With MGGAC, we obtain for a neutral Ar interstitial in LiRhSe2 (P-3m1) (36-atom cell) (remark: doubtful) an index of refraction n for 589 nm light of 3.773 and an extinction coefficient at 193 nm of 1.145.
Calculations on Al-site vanadium in Al₂O₃ (Pbcn, orthorhombic) (dopant: V, 6.25%) with SCAN yield a net spin magnetization integrated over the cell of 2 μB and a largest atomic spin magnetic moment of 1.837 μB.
With rVV10, we obtain for La-site Bi in I₂La₂Sn (R3̄m, rhombohedral) (sublattice concentration 1/14) a substitutional energy of 1.79 eV.
Calculations on Cu-site Hf in chalcopyrite CuGaSe₂ (I4̄2d, tetragonal) (sublattice concentration 1/8) with vdW-DF-C09 yield a theoretical energy separation between the highest filled and lowest empty states of 0.000 eV.
Calculations on Al-site Pb (site 1 of 2) in Al₃CNi₉ (P4/mmm, tetragonal) (dopant: Pb, 16.7%) with r²SCAN+rVV10+SOC (remark: doubtful: the average over energy may be far from the value at the Fermi level itself, and can even change the other way) yield a mean density of states in a window of roughly ±0.4 eV centred on EF of 0.577 states/eV per atom.
Calculations on Ge-site vanadium in GeO₄Zr (I4₁/a, tetragonal) (sublattice concentration 1/8) with r²SCAN+rVV10 yield a substitutional energy of -2.06 eV.
Calculations on the (110) surface of Mg4Pt5Cu (P4/mmm) (8.3 Å film) with DFT-r2SCAN yield a work function φ of 4.29 eV.
With DFT-HSE06, we obtain for HfMo₂N₄Ti (C2/m, monoclinic) a theoretical band gap of 0.00 eV.
Calculations on Bi substituting for Ti (6-fold site) in Ti4ZnN3 (P63/mmc) (12.5% Bi) with DFT-HSE06 yield a mean density of states in a window of roughly ±0.4 eV centred on EF of 0.312 states/eV per atom.
Calculations on Ta4AuC3 (P63/mmc) with PET-OMAD-S (machine-learned potential) yield a second-order elastic constant C44 of 111.5 GPa and a νH of 0.297.
With DFT-r2SCAN, we obtain for BCo₆Ti₂ (Fm3̄m, cubic) (remark: doubtful) a mean density of states in a window of roughly ±0.4 eV centred on EF of 0.364 states/eV per atom, a spin polarisation of the electronic states near the Fermi level of -49.45 % and a largest atomic spin magnetic moment of 0.792 μB.
With MVS, we obtain for a (101̄0)-oriented surface of IrLaSb (P6̄2m, hexagonal) (19.4 Å slab) a work function φ of 2.58 eV.
Calculations on Hf-site Bi (site 2 of 2) in Ba₄Hf₃S₁₀ (I4/mmm, tetragonal) (sublattice concentration 1/6) with TASK yield a net spin magnetization integrated over the cell of 0.928 μB and a largest atomic spin magnetic moment of 0.063 μB.
Calculations on neutral Cr on the Ni site (site 3 of 4) in CrCu₂Ni₉ (P4/mmm, tetragonal) (48 atoms/cell) with DFT-PBEsol yield a mean density of states in a window of roughly ±0.4 eV centred on EF of 1.399 states/eV per atom, a spin polarisation of the electronic states near the Fermi level of -5.09 %, a net spin magnetization integrated over the cell of 12.94 μB and a largest atomic spin magnetic moment of 1.373 μB.
With DFT-r2SCAN, we obtain for Cu-site Cd (site 1 of 2) in famatinite-type AsCu₃Se₄ (dopant: Cd, 6.67%) a lattice parameter a of 5.620 Å, a c of 11.08 Å, an average of the 4 shortest interatomic distances from the doping site of 2.645 Å and a change in cell volume per atom of 2.218 %.
Calculations on In2Al2PSb2As (Cmm2) with DFT-PBEsol yield a ΔHf of -0.17 eV per atom.
With MS-B86bl, we obtain for a (001) surface slab of Ag₈Cu (~11 Å thick ({311} of the parent cubic lattice), outermost Ag replaced by Hg) (remark: doubtful) a work function φ of 4.16 eV.
With DFT-PBEsol, we obtain for a (110) surface slab of CoRh (~9 Å thick ({100} of the parent cubic lattice), outermost Co replaced by Ni) a mean NN distance of 2.505 Å, a height difference Δz between the highest and lowest atoms of 7.367 Å and a nearest-neighbor distance between a substituted site and the rest of the film of 2.473 Å.
With DFT-HSE06, we obtain for Al₈Ir₅Pt₂Rh (Fmmm, orthorhombic) a theoretical band gap of 0.00 eV.
With DSH, we obtain for CN (Pnnm, orthorhombic) a theoretical maximum bandgap in the neighbourhood of the Fermi energy of 5.970 eV and a theoretical energy separation between the highest filled and lowest empty states of 5.970 eV.
With DFT (LDA), we obtain for a sheet of Mo4S5Se2Te (Pm) (3 layers) (remark: doubtful) a conduction band minimum below the vacuum level of 3.77 eV.
Calculations on Bi-site Nb (next to 3 S) in sulphotsumoite (Bi₃STe₂) (sublattice concentration 1/18) with HSEsol yield a theoretical energy separation between the highest filled and lowest empty states of 0.089 eV, a net spin magnetization integrated over the cell of 2 μB and a largest atomic spin magnetic moment of 0.983 μB.
With r²SCAN+rVV10, we obtain for NiRu₄ (Immm, orthorhombic) a mean atomic volume of 12.9 A^3/atom.
Calculations on Ge-site Fe in kesterite-type Cu₂GeTe₄Zn (sublattice concentration 1/4) with DFT-PBEsol (remark: doubtful: the moment doesn't fit the electron count, so bands are partly filled on this k-mesh) yield a net spin magnetization integrated over the cell of 3.778 μB and a largest atomic spin magnetic moment of 3.065 μB.
Calculations on a 2D form of Hf₂S₃TaTe₃ (Cm, monoclinic) (1 monolayer) with r²SCAN+D3(BJ) yield a ΔHf of -1.12 eV per atom.
With DFT-PBEsol, we obtain for a (001)-oriented surface of OTi₂Zn (Cmcm, orthorhombic) (4.1 Å slab) a mean density of states in a window of roughly ±0.2 eV centred on EF of 0.937 states/eV per atom.
Calculations on Sn-site P (next to 2 Ge and 2 Si) in GeSi₉Sn₂ (P1, triclinic) (sublattice concentration 1/4) with PET-OMAD-S (machine-learned potential) yield a substitutional energy of 0.02 eV.
Calculations on Cu₆GeZn₅ (P2/m, monoclinic) with DFT (LDA) yield a mean density of states in a window of roughly ±0.4 eV centred on EF of 0.238 states/eV per atom.
With DFT-r2SCAN, we obtain for P-site N (next to 3 Nb and 3 Ta) in MoNbP₃Ta (P3m1, trigonal) (sublattice concentration 1/12) a mean density of states in a window of roughly ±0.4 eV centred on EF of 0.344 states/eV per atom.
With DFT-r2SCAN, we obtain for Co₂Cu₂MoNb₃ (P4mm, tetragonal) a mean atomic volume of 14.3 A^3/atom.
With DFT-r2SCAN, we obtain for Al substituting for Fe in hexagonal FeGe (P6/mmm) (1 in 18) a mean density of states in a window of roughly ±0.4 eV centred on EF of 0.530 states/eV per atom, a spin polarisation of the electronic states near the Fermi level of -8.58 %, a net spin magnetization integrated over the cell of 37.6 μB and a largest atomic spin magnetic moment of 2.591 μB.
Calculations on the (100) surface of Pd7InGe2 (I4/mmm) (8.0 Å film) with mBEEF (remark: doubtful) yield a mean density of states in a window of roughly ±0.2 eV centred on EF of 0.309 states/eV per atom.